reduced-density amorphous InGaZnO₄ (ρ = 5.53 g cm⁻³), In atom (bonded to 5 O; 3.96 Å from the defect) at an O vacancy (charge +2; the missing O was bonded to 1 Ga and 2 Zn; nearest metals Zn at 2.2 Å, Ga at 2.3 Å, Zn at 2.5 Å, Zn at 3.1 Å and Ga at 3.7 Å) | r2SCAN (remark: not checked against measurements; a learned potential made the glass; without the cell's charged background, about 0.2 eV higher per unit of positive charge; with the core hole its sign may differ) | initial-state In 1s binding-energy shift (relative to its element's mean in the defect-free film): 0.36 eV | initial-state In 1s binding-energy shift (relative to the same atom without the defect): 0.46 eV
a-In-Ga-O (cation ratio In:Ga = 3:1), In atom (bonded to 6 O; 2.87 Å from the defect) at interstitial H (charge -1; as H on metal; nearest metals Ga at 1.7 Å, In at 1.7 Å, Ga at 2.6 Å, In at 2.9 Å and In at 3.4 Å) | r2SCAN (remark: not checked against measurements; a learned potential made the glass; usually not the lowest form at this charge; includes a lasting rearrangement of the glass; without the cell's charged background, about 0.2 eV higher per unit of positive charge; with the core hole its sign may differ) | initial-state In 1s binding-energy shift (relative to its element's mean in the defect-free film): -0.24 eV | initial-state In 1s binding-energy shift (relative to the same atom without the defect): -0.09 eV
a-In-Zn-O (cation ratio In:Zn = 1:1), In atom (bonded to 5 O; 2.73 Å from the defect) at an O vacancy (charge 0; the missing O was bonded to 3 In and 1 Zn; nearest metals Zn at 1.9 Å, In at 2.1 Å, In at 2.2 Å, In at 2.7 Å and Zn at 3.3 Å) | r2SCAN (remark: not checked against measurements; a learned potential made the glass; the structure isn't a minimum in HSE06; it may ionize in a larger cell; with the core hole its sign may differ) | initial-state In 1s binding-energy shift (relative to its element's mean in the defect-free film): 0.64 eV | initial-state In 1s binding-energy shift (relative to the same atom without the defect): 0.27 eV
a-In–Ga–Zn–O with cation ratio In:Ga:Zn = 3:2:1, In atom (bonded to 6 O; 3.88 Å from the defect) at an O vacancy (charge 0; the missing O was bonded to 2 In and 2 Ga; nearest metals In at 1.9 Å, Ga at 2.2 Å, In at 2.3 Å, Ga at 2.4 Å and In at 2.9 Å) | r2SCAN (remark: not checked against measurements; a learned potential made the glass; with the core hole its sign may differ) | initial-state In 1s binding-energy shift (relative to its element's mean in the defect-free film): -0.23 eV | initial-state In 1s binding-energy shift (relative to the same atom without the defect): 0.10 eV
amorphous In-Ga-Zn oxide (In:Ga:Zn = 2:1:1), In atom (bonded to 5 O; 3.63 Å from the defect) at interstitial H (charge -1; as a hydroxyl; nearest metals Zn at 2.5 Å, Zn at 2.6 Å, Ga at 2.7 Å, In at 2.8 Å and Ga at 3.0 Å) | r2SCAN (remark: not checked against measurements; a learned potential made the glass; the structure isn't a minimum in HSE06; metals trap two of the electrons, and in HSE06 such forms are almost never as stable as charge +1; includes a lasting rearrangement of the glass; without the cell's charged background, about 0.2 eV higher per unit of positive charge; with the core hole its sign may differ) | initial-state In 1s binding-energy shift (relative to its element's mean in the defect-free film): -0.18 eV | initial-state In 1s binding-energy shift (relative to the same atom without the defect): -0.33 eV
a-In–Ga–Zn–O with cation ratio In:Ga:Zn = 5:1:6, In atom (neighbours O at 2.12, 2.15, 2.17, 2.17, 2.32 and 2.32 Å; nearest metal In at 2.95 Å), pristine, quenched model 3 | r2SCAN (remark: not checked against measurements; a learned potential made the glass) | initial-state In 1s binding-energy shift (relative to its element's mean in the defect-free film): 0.06 eV
a-In-Zn-O (cation ratio In:Zn = 5:1), In atom (bonded to 5 O; 3.53 Å from the defect) at an O vacancy holding two H (charge +2; as one H on metal and a hydroxyl; the missing O was bonded to 3 In; nearest metals In at 2.1 Å, In at 2.1 Å, In at 2.3 Å, In at 3.4 Å and In at 3.6 Å) | r2SCAN (remark: not checked against measurements; a learned potential made the glass; includes a lasting rearrangement of the glass; without the cell's charged background, about 0.2 eV higher per unit of positive charge; with the core hole its sign may differ) | initial-state In 1s binding-energy shift (relative to its element's mean in the defect-free film): 0.16 eV | initial-state In 1s binding-energy shift (relative to the same atom without the defect): 0.05 eV
a-In–Ga–Zn–O with cation ratio In:Ga:Zn = 1:1:2, In atom (bonded to 5 O; 2.12 Å from the defect) at an O vacancy (charge +2; the missing O was bonded to 1 In and 3 Zn; nearest metals In at 2.1 Å, Zn at 2.3 Å, Zn at 2.5 Å, Zn at 2.8 Å and Ga at 3.4 Å) | r2SCAN (remark: not checked against measurements; a learned potential made the glass; without the cell's charged background, about 0.2 eV higher per unit of positive charge; with the core hole its sign may differ) | initial-state In 1s binding-energy shift (relative to its element's mean in the defect-free film): 0.39 eV | initial-state In 1s binding-energy shift (relative to the same atom without the defect): 0.39 eV
a-In–Ga–Zn–O with cation ratio In:Ga:Zn = 1:3:6, In atom (neighbours O at 2.11, 2.14, 2.18, 2.22, 2.23 and 2.30 Å; nearest metal Zn at 3.13 Å; 2.89 Å from the defect) at interstitial H (charge +1; as a hydroxyl; nearest metals Ga at 2.3 Å, Zn at 2.5 Å, In at 2.6 Å, In at 2.9 Å and Ga at 2.9 Å) | r2SCAN (remark: not checked against measurements; a learned potential made the glass; without the cell's charged background, about 0.2 eV higher per unit of positive charge; with the core hole its sign may differ) | initial-state In 1s binding-energy shift (relative to its element's mean in the defect-free film): 0.04 eV | initial-state In 1s binding-energy shift (relative to the same atom without the defect): 0.36 eV
a-In–Ga–Zn–O with cation ratio In:Ga:Zn = 2:1:3, In atom (bonded to 5 O; 3.67 Å from the defect) at an O vacancy holding one H (charge +1; as H on metal; the missing O was bonded to 1 In, 1 Ga and 2 Zn; nearest metals Ga at 1.8 Å, Zn at 2.0 Å, Zn at 2.4 Å, In at 2.6 Å and Zn at 3.5 Å) | r2SCAN (remark: not checked against measurements; a learned potential made the glass; without the cell's charged background, about 0.2 eV higher per unit of positive charge; with the core hole its sign may differ) | initial-state In 1s binding-energy shift (relative to its element's mean in the defect-free film): 0.09 eV | initial-state In 1s binding-energy shift (relative to the same atom without the defect): 0.07 eV
amorphous In-Zn oxide (In:Zn = 1:3), In atom (bonded to 6 O; 3.85 Å from the defect) at interstitial H (charge +1; as a hydroxyl; nearest metals Zn at 2.4 Å, Zn at 2.4 Å, Zn at 2.4 Å, In at 2.5 Å and In at 2.7 Å) | r2SCAN (remark: not checked against measurements; a learned potential made the glass; without the cell's charged background, about 0.2 eV higher per unit of positive charge; with the core hole its sign may differ) | initial-state In 1s binding-energy shift (relative to its element's mean in the defect-free film): -0.15 eV | initial-state In 1s binding-energy shift (relative to the same atom without the defect): 0.04 eV
a-In–Ga–Zn–O with cation ratio In:Ga:Zn = 2:1:2, In atom (bonded to 5 O; to 6 O without the defect; 2.42 Å from the defect) at an O vacancy (charge +2; the missing O was bonded to 2 In and 1 Zn; nearest metals In at 2.1 Å, In at 2.4 Å, Zn at 2.7 Å, Ga at 3.1 Å and Zn at 3.4 Å) | r2SCAN (remark: not checked against measurements; a learned potential made the glass; without the cell's charged background, about 0.2 eV higher per unit of positive charge; with the core hole its sign may differ) | initial-state In 1s binding-energy shift (relative to its element's mean in the defect-free film): 0.44 eV | initial-state In 1s binding-energy shift (relative to the same atom without the defect): 0.72 eV
a-In–Ga–Zn–O with cation ratio In:Ga:Zn = 5:1:3, In atom (bonded to 6 O; 2.59 Å from the defect) at interstitial H (charge +1; as a hydroxyl; nearest metals Zn at 2.3 Å, In at 2.6 Å, In at 2.7 Å, In at 2.7 Å and Zn at 3.0 Å) | r2SCAN (remark: not checked against measurements; a learned potential made the glass; without the cell's charged background, about 0.2 eV higher per unit of positive charge; with the core hole its sign may differ) | initial-state In 1s binding-energy shift (relative to its element's mean in the defect-free film): 0.39 eV | initial-state In 1s binding-energy shift (relative to the same atom without the defect): 0.29 eV
a-In–Ga–Zn–O with cation ratio In:Ga:Zn = 2:3:1, In atom (with a share of the trapped electrons; neighbours O at 2.15, 2.17, 2.18, 2.22 and 2.31 Å; nearest metal Ga at 2.84 Å; 2.53 Å from the defect) at an O vacancy holding one H (charge -1; as H on metal; the missing O was bonded to 1 In and 2 Ga; nearest metals Ga at 1.6 Å, Ga at 2.2 Å, In at 2.5 Å, Ga at 2.7 Å and Ga at 3.5 Å) | r2SCAN (remark: not checked against measurements; a learned potential made the glass; it may ionize in a larger cell; metals trap two of the electrons, and in HSE06 such forms are almost never as stable as charge +1; without the cell's charged background, about 0.2 eV higher per unit of positive charge; with the core hole its sign may differ) | initial-state In 1s binding-energy shift (relative to its element's mean in the defect-free film): 0.36 eV | initial-state In 1s binding-energy shift (relative to the same atom without the defect): 0.09 eV
a-In–Ga–Zn–O with cation ratio In:Ga:Zn = 3:1:1, In atom (bonded to 7 O; 2.36 Å from the defect) at interstitial H (charge -1; as a hydroxyl; nearest metals In at 2.4 Å, In at 2.5 Å, In at 2.9 Å, Ga at 2.9 Å and Ga at 3.3 Å) | r2SCAN (remark: not checked against measurements; a learned potential made the glass; metals trap two of the electrons, and in HSE06 such forms are almost never as stable as charge +1; without the cell's charged background, about 0.2 eV higher per unit of positive charge; with the core hole its sign may differ) | initial-state In 1s binding-energy shift (relative to its element's mean in the defect-free film): 0.12 eV | initial-state In 1s binding-energy shift (relative to the same atom without the defect): -0.24 eV
amorphous In-Ga-Zn oxide (In:Ga:Zn = 4:1:1), In atom (bonded to 5 O and 1 H; to 6 O without the defect; 2.30 Å from the defect) at an O vacancy holding one H (charge +1; as H on metal; the missing O was bonded to 4 In; nearest metals In at 2.0 Å, In at 2.3 Å, In at 2.6 Å, In at 2.6 Å and In at 3.5 Å) | r2SCAN (remark: not checked against measurements; a learned potential made the glass; without the cell's charged background, about 0.2 eV higher per unit of positive charge; with the core hole its sign may differ) | initial-state In 1s binding-energy shift (relative to its element's mean in the defect-free film): 0.09 eV | initial-state In 1s binding-energy shift (relative to the same atom without the defect): 0.51 eV
amorphous form of In₂O₃, In atom (bonded to 6 O; 3.96 Å from the defect) at an O vacancy (charge +2; the missing O was bonded to 3 In; nearest metals In at 2.5 Å, In at 2.7 Å, In at 2.8 Å, In at 2.9 Å and In at 3.6 Å) | r2SCAN (remark: not checked against measurements; a learned potential made the glass; without the cell's charged background, about 0.2 eV higher per unit of positive charge; with the core hole its sign may differ) | initial-state In 1s binding-energy shift (relative to its element's mean in the defect-free film): 0.07 eV | initial-state In 1s binding-energy shift (relative to the same atom without the defect): 0.08 eV
a-In–Ga–Zn–O with cation ratio In:Ga:Zn = 10:1:1, In atom (bonded to 5 O; 2.91 Å from the defect) at interstitial H (charge +1; as a hydroxyl; nearest metals Zn at 2.2 Å, In at 2.5 Å, In at 2.6 Å, In at 2.7 Å and In at 2.9 Å) | r2SCAN (remark: not checked against measurements; a learned potential made the glass; without the cell's charged background, about 0.2 eV higher per unit of positive charge; with the core hole its sign may differ) | initial-state In 1s binding-energy shift (relative to its element's mean in the defect-free film): -0.31 eV | initial-state In 1s binding-energy shift (relative to the same atom without the defect): 0.19 eV
a-In-Zn-O (cation ratio In:Zn = 2:1), In atom (bonded to 5 O; 3.44 Å from the defect) at interstitial H (charge -1; as H on metal; nearest metals In at 1.8 Å, In at 2.1 Å, In at 2.7 Å, Zn at 3.1 Å and Zn at 3.4 Å) | r2SCAN (remark: not checked against measurements; a learned potential made the glass; usually not the lowest form at this charge; without the cell's charged background, about 0.2 eV higher per unit of positive charge; with the core hole its sign may differ) | initial-state In 1s binding-energy shift (relative to its element's mean in the defect-free film): 0.24 eV | initial-state In 1s binding-energy shift (relative to the same atom without the defect): 0.22 eV
a-In-Zn-O (cation ratio In:Zn = 1:5), In atom (bonded to 5 O; to 6 O without the defect; 2.51 Å from the defect) (the lower in shift of 2 such) at an O vacancy (charge +2; the missing O was bonded to 3 In and 2 Zn; nearest metals In at 2.5 Å, In at 2.5 Å, Zn at 2.5 Å, In at 2.6 Å and Zn at 2.7 Å) | r2SCAN (remark: not checked against measurements; a learned potential made the glass; without the cell's charged background, about 0.2 eV higher per unit of positive charge; with the core hole its sign may differ) | initial-state In 1s binding-energy shift (relative to its element's mean in the defect-free film): -0.02 eV | initial-state In 1s binding-energy shift (relative to the same atom without the defect): 0.39 eV
a-In–Ga–Zn–O with cation ratio In:Ga:Zn = 4:2:3, In atom (bonded to 6 O; 2.53 Å from the defect) at interstitial H (charge +1; as a hydroxyl; nearest metals Zn at 2.5 Å, Zn at 2.5 Å, In at 2.5 Å, Ga at 2.8 Å and Ga at 2.8 Å) | r2SCAN (remark: not checked against measurements; a learned potential made the glass; without the cell's charged background, about 0.2 eV higher per unit of positive charge; with the core hole its sign may differ) | initial-state In 1s binding-energy shift (relative to its element's mean in the defect-free film): 0.34 eV | initial-state In 1s binding-energy shift (relative to the same atom without the defect): 0.08 eV
a-In–Ga–Zn–O with cation ratio In:Ga:Zn = 2:2:1, In atom (bonded to 6 O; 3.47 Å from the defect) at interstitial H (charge +1; as a hydroxyl; nearest metals Ga at 2.3 Å, Ga at 2.5 Å, Ga at 2.6 Å, In at 2.7 Å and In at 3.5 Å) | r2SCAN (remark: not checked against measurements; a learned potential made the glass; includes a lasting rearrangement of the glass; without the cell's charged background, about 0.2 eV higher per unit of positive charge; with the core hole its sign may differ) | initial-state In 1s binding-energy shift (relative to its element's mean in the defect-free film): 0.01 eV | initial-state In 1s binding-energy shift (relative to the same atom without the defect): 0.14 eV
a-In–Ga–Zn–O with cation ratio In:Ga:Zn = 3:1:2, In atom (bonded to 4 O and 1 H; to 5 O without the defect; 2.05 Å from the defect) at an O vacancy holding one H (charge +1; as H on metal; the missing O was bonded to 3 In; nearest metals In at 2.1 Å, In at 2.2 Å, In at 2.6 Å, Zn at 3.3 Å and Zn at 3.5 Å) | r2SCAN (remark: not checked against measurements; a learned potential made the glass; without the cell's charged background, about 0.2 eV higher per unit of positive charge; with the core hole its sign may differ) | initial-state In 1s binding-energy shift (relative to its element's mean in the defect-free film): 0.35 eV | initial-state In 1s binding-energy shift (relative to the same atom without the defect): 0.20 eV